First-principles data

- rhombohedral K1 Na1 Nb1 O6 Ta1 (space group R3, rhombohedral): SevenNet-l3i5 (machine-learned potential) (remark: doubtful) mean atomic volume 13.1 Å^3/atom
- tetragonal ordered Sn₀.₁Si₀.₄Ge₀.₅ (space group I-4, tetragonal): PET-MAD-S 1.6 (machine-learned potential) shear modulus (VRH average) 42.63 GPa, polycrystalline Young's modulus (Hill) 106.8 GPa, stiffness matrix element C11 120.5 GPa, stiffness matrix element C12 43.80 GPa, stiffness matrix element C13 51.22 GPa, stiffness matrix element C33 114.9 GPa
- tetragonal zircon BiVO₄ (space group I4₁/amd, tetragonal): LDA calculated lowest direct bandgap 2.434 eV
- tetragonal Mn3 O7 Rb2 (space group P-42₁m, tetragonal): r²SCAN magnetic moment per atom 0.75 μB/atom
- 3R-WS₂ (space group R3m, rhombohedral), -3.6% biaxial strain parallel to (0001), zero out-of-plane strain: GFN1-xTB (tight binding) calculated band gap E_g 1.69 eV; vs observed: unstrained WS2 (3R, R3m): optical gap = 2.07 eV
- hexagonal In2 Mg2 O5 (space group P6₃/mmc, hexagonal), -2% equibiaxial strain in (11-20): GGA-PBE mean atomic volume 13.1 Å^3/atom
- trigonal Hg1 Se1 Te1 Zn1 (space group P3m1, trigonal): SevenNet-0 (machine-learned potential) stiffness matrix element C44 11.43 GPa, polycrystalline Poisson's ratio ν (Hill average) 0.369, polycrystalline longitudinal sound velocity 3.015 km s⁻¹, polycrystalline transverse sound velocity 1.375 km s⁻¹, θ_D from the mean sound velocity 148.1 K
- tetragonal ordered Sn₀.₀₆₂₅Ge₀.₀₆₂₅Si₀.₈₇₅ (space group P-42m, tetragonal), +1.6% equibiaxial strain in (001): GGA-PBE ε_zz (z normal to the (001) plane) -1.206 %
- monoclinic ordered W₀.₂₅Mo₀.₇₅Si₂ (space group C2/m, monoclinic), -1.6% equibiaxial strain in (001): GGA-PBEsol density of states within about 0.4 eV of the Fermi energy 0.114 states/eV per atom, elastic strain energy 11.67 meV atom⁻¹, mean biaxial stress (tension positive) -8.905 GPa
- Sn8Se7Te (space group C2/m): GGA-PBEsol mean atomic volume 26.8 Å^3/atom
- monoclinic As4 Li1 Na1 Sn4 (space group P2/m, monoclinic), -0.8% equibiaxial strain in (001): GGA-PBE density of states within about 0.2 eV of the Fermi energy 0.315 states/eV per atom, elastic strain energy 0.908 meV atom⁻¹, mean biaxial stress (tension positive) -0.756 GPa
- ordered AlSe₀.₅S₀.₅, 2D slab, biaxial strain ε_∥ = +1.5%: PBE+D3 elastic strain energy 3.798 meV atom⁻¹, mean normal membrane stress (tension positive) 1.401 N/m